LDA predicts that an orthorhombic Ta2O5(010) slab [No. 59] (t_film = 19.5 Å) (remark: doubtful: it includes the strain energy of another functional's geometry) has a surface energy per unit area of 1.02 J m⁻².
PBEsol gives a neutral missing N atom (v_N) (next to 6 Nb) in hexagonal HfNb3N4 [No. 187] (supercell size: 32 atoms, reference: pure elements) a formation energy of 3.32 eV.
PBE+rVV10L predicts that a tetragonal NbW2CrP2(110) slab [No. 99] (t_film = 6.8 Å) (remark: doubtful) has a vacuum work function of 4.73 eV.
PBE+D3(BJ) predicts that a sheet of BiGaTa2Se8 [P2] (1 layer) has a cleavage energy of 0.42 J m⁻².
HSEsol predicts that a substitutional Zr impurity at the Sc site (Zr_Sc) in trigonal Sc2Ge2S5 [No. 164] (1/8 substitution) (remark: doubtful: the moment doesn't fit the electron count, so bands are partly filled on this k-mesh) has a calculated width of the largest electronic gap close to EF of 1.176 eV, a calculated HOMO-LUMO gap of 0.000 eV, a total spin moment per cell of 0.500 μB and a maximum local spin moment of 0.155 μB.
PET-OMat-S (machine-learned potential) gives Ga substituting for Al in MoSi2-type FeAl2 [I4/mmm] (1 in 18) a substitutional energy of 0.48 eV.
PBEsol gives NaCl-type SnSb an electronic DOS in a window of about ±0.2 eV centered on the Fermi energy of 0.482 states/eV per atom and a Fermi-surface average of vF of 13.02 10⁵ m/s.
PBE predicts that cubic MgZn3O4 [No. 215] has a lattice parameter a of 4.615 angstrom.